formula & symmetry & theory & result & experiment \\
\hline
Na & P63/mmc & DFT-r2SCAN & unscreened plasma frequency 6.07 eV; RMS Fermi velocity 10.9 ×10⁵ m/s; electrical resistivity times electron MFP 14.4 ×10⁻¹⁶ Ω m²; lowest Drude plasma frequency 5.93 eV; maximum Drude plasma frequency 6.14 eV; product of resistivity and electron mean free path along the most favourable axis 14.1 ×10⁻¹⁶ Ω m² & Na (bcc, Im-3m): plasma energy 5.71 eV (optical) \\
BaAg3In2 & P6/mmm & DFT-r2SCAN & V/N 24.8 Å³ per atom & - \\
TaWMo2 & P4/mmm & DFT-r2SCAN & V/N 16.2 Å³ per atom & - \\
MgHfP2 & R-3m & DFT-r2SCAN & calculated energy gap including spin-orbit interaction 0.00 eV & - \\
NiTa2O6 & Pbcn & r2SCAN+U & me* (DOS) 2.9 mₑ; effective conduction band density of states (300 K) 1.3e+20 cm⁻³; energy difference from the first conduction band to the next with the same spin 0.00 eV; separation between the spin-up and spin-down conduction band minima 0.44 eV; hole mass 3.9 mₑ; valence-band density-of-states effective mass 7.4 mₑ & - \\
parawollastonite-type CdSiO3 & - & DFT-r2SCAN & hull distance 0.0 meV per atom; cohesive energy (E_coh) 5.22 eV/atom; mass per unit volume 4.92 g/cm³ & density 5100 kg/m³ \\
Sr9Cu2Zn4O14 & C2/m & DFT-r2SCAN & conduction-band effective mass along b 0.37 mₑ; effective mass of electrons at an angle of 4° to the crystallographic a axis 0.50 mₑ; electron effective mass me* at 4° from the (001) normal 2.1 mₑ & - \\
Ca2PdAu & Fm-3m & DFT-r2SCAN & small-sphere absorption in water over the 400–700 nm range 33 μm²/μm³; small-sphere absorption in water over the 700–1350 nm range 5.7 μm²/μm³ & - \\
MgGaF6 & Fm-3m & DFT-r2SCAN & lightness (L*) 2; color coordinate a* 8; color parameter b* -7; metric chroma C*ab 11 & - \\
Zr2Pt3CuSi4 & P-4m2 & DFT-r2SCAN & B0 186 GPa & - \\
Y(OH)3 & R-3 & DFT-r2SCAN & formation energy from the elements -2.09 eV/atom & Y(OH)3 (P63/m): formation enthalpy -338 kcal/mol \\
TlIBr3 & P-1 & r2SCAN+rVV10 & formation energy from the elements -0.38 eV/atom & - \\